Computed values

single hydrogen atom at an oxygen vacancy site in amorphous In-Ga-Zn oxide, cation ratio In:Ga:Zn = 1:2:1
functional: HSE06
remark: a learned potential made the glass; not checked against measurements; the RPA puts such levels lower in energy; some of its traps are shallow in r2SCAN, and may ionise in a larger cell
σ of ε(+1/-1) over sites: 0.32 eV
site-to-site standard deviation of the +1/-1 thermodynamic transition level, allowing any energy-lowering hop in each charge state: 0.29 eV

bare Mo(110) surface, reaction MoO2(acac)2 → C10H13MoO6* + H* (by C-H scission; MoO2(acac)2 = bis(acetylacetonato)dioxomolybdenum) at a full inhibitor layer of acetylacetone (enol) (bound by Hacac → C5H7O2* + ½ H2; 3.3 per nm²), 1.54 nm² cell
functional: r²SCAN+rVV10
remark: not checked against measurements; an unconfirmed saddle
transition-state level, with the zero of energy at the separated reactants: 1.34 eV
E_a from the adsorbed state: 2.23 eV
transition-state energy difference between the inhibited and uninhibited surfaces (inhibited − uninhibited, each at its best site): 7.87 eV

amorphous Ga-Zn-O with Ga:Zn = 1:1, Ga atom (bonded to 4 O at 1.83 to 1.86 Å), defect-free, quenched sample 1
functional: LAK on r²SCAN geometries
remark: such values missed their lab check; a learned potential made the glass
⁷¹Ga C_Q: 10.7 MHz

added chlorine atom in amorphous Ru₅₀Ta₅₀, in one cell, at the most stable site, with nearby atoms Ta 2.41, Ta 2.45, Ru 2.48, Ta 2.53, Ta 2.57, Ta 2.66 Å away, without zero-point energy
functional: PBEsol on rescaled r²SCAN geometries
remark: not checked against measurements; a learned potential made the glass
solution energy per atom at the most stable site relative to Cl₂ gas: 0.54 eV

a-In–Ga–Zn–O with cation ratio In:Ga:Zn = 1:4:1, Ga atom (bonded to 4 O at 1.82 to 1.90 Å), defect-free, quenched sample 2
functional: r²SCAN with semicore states
remark: such values missed their lab check; a learned potential made the glass
⁷¹Ga C_Q: 17.0 MHz

β-Si₃N₄(0001) with 6.0 NH₂/nm² and 6.0 NH/nm², band of the rock of NH2 bonded to Hf and Si (mixed with the twist of NH2 bonded to Hf and Si; one mode per cell) at the reacting site before the step N-HfCl3* + NH3 → N-HfCl2(NH2)* + HCl (earlier: HfCl4 binds at N-H and loses Cl as HCl), 1.5 nm² cell
functional: r²SCAN+rVV10
remark: such values missed their lab check in r2SCAN+rVV10; less sure, as it couples to atoms that were held
harmonic normal-mode frequency: 851 1/cm

gaseous NbF, name: niobium monofluoride
functional: ωB97M-V//ωB97X-D3(BJ)
spin multiplicity of the lowest electronic state: 5

amorphous Ga-Zn oxide (Ga:Zn = 1:2), O atom (neighbours Ga at 1.86 Å (which has 4 O), Ga at 1.88 Å (4 O), Zn at 2.11 Å (4 O); 2.46 Å from the defect) at interstitial H (charge -1; as H on metal; nearest metals Zn at 1.6 Å, Zn at 1.8 Å, Ga at 2.8 Å, Ga at 2.9 Å and Ga at 3.1 Å)
functional: HSE06 ΔSCF on r²SCAN geometries
remark: not checked against measurements; a learned potential made the glass; usually not the lowest form at this charge; without the cell's charged background, about 0.2 eV higher per unit of positive charge
O 1s core-level shift (CLS) from the mean O binding energy in the pristine film: -0.11 eV